Calculated properties

crystal, symmetry, system, theory, remark, result
Hf2TiSe4Te2, -, "neutral Se vacancy (site 2 of 4) in a sheet, 27-atom cell, from the pure elements", r²SCAN, -, defect formation enthalpy ΔHf 3.1 eV
SrGe, -, "(001) film, about 10 Å thick, with Ba for the outermost Sr", LDA, -, density of states within about 0.2 eV of the Fermi energy 0.642 states/eV per atom
intermetallic Y6MnSn2, P-62m, "(10-10) surface plane, 20.9 Å film", HISS, -, calculated energy band gap 0.0 eV
intermetallic Au3InBi2, Cmcm, -, HSE, -, density of states within about 0.4 eV of the Fermi energy 0.315 states/eV per atom
intermetallic ZrPtAl, P-62c, "Zr_Pt× center (next to 6 Al and 3 Zr), 36-atom cell", r²SCAN, "doubtful: the average over energy may be far from the value at the Fermi level itself, and can even change the other way", density of states within about 0.4 eV of the Fermi energy 0.478 states/eV per atom
cobalt tungsten silicide Co2WSi2, I4/mmm, -, MACE-MPA-0 (machine-learned potential), -, enthalpy of formation -0.2 eV per atom
intermetallic TiTaCo2Al4, Pmm2, "Vac_Ti× center, 32-atom cell", GGA-PBEsol, -, density of states within about 0.4 eV of the Fermi energy 0.618 states/eV per atom
Sn5Ge4Si3, Cm, "Tl_Sn center (next to 1 Ge and 3 Sn), 1 in 15", SG4, -, density of states within about 0.4 eV of the Fermi energy 0.196 states/eV per atom
La2Ni2AsP, P-6m2, -, PBEsol+DMFT, -, largest lasting magnetic moment of any d shell in the paramagnetic regime 0.052 Bohr magnetons; largest unscreened (instantaneous) d-shell local moment 0.999 Bohr magnetons; quasiparticle mass enhancement 1.139
Nb5Te4, I4/m, "(101) surface, 10.3 Å film", HSE, -, workfunction 4.1 eV
ruthenium tungsten oxide RuWO5, Pmma, -, CHGNet 0.3.0 (machine-learned potential), without LO-TO splitting, maximum zone-center phonon frequency (no LO-TO splitting) 866 cm-1
intermetallic NiAgAl2, P4/mmm, "Ni_Ag× center, 32-atom cell, from the pure elements", SOGGA, doubtful, defect formation enthalpy ΔHf -0.6 eV
MgGa, P-6m2, "(11-20) surface, 6.3 Å film", rev-vdW-DF2, doubtful: it includes the strain energy of another functional's geometry, surface energy γ 0.7 J/m^2
Hf6AgSb2, -, "(10-10) film, about 13 Å thick (on the ordered crystal's own axes), with Ti for the outermost Hf", GGA-PBEsol, doubtful, density of states within about 0.2 eV of the Fermi energy 0.885 states/eV per atom; maximum site-projected spin moment 1.044 Bohr magnetons
lutetium aluminum nitride Lu3AlN, Pm-3m, -, GGA-PBEsol, doubtful: two programs disagree under PBEsol, absorption index k at 589 nm 3.554
potassium plumbate, Cmc2_1, "P_O center (next to 2 Pb), 1 in 18", HSE, -, substitution energy E_sub 3.9 eV